* Sn2SiGeS4Se4 in P-1, triclinic: HSE06+D3 energy of mixing from SnGeS2Se2 and SnSiS2Se2 in the C2/m structure -1.347 meV/atom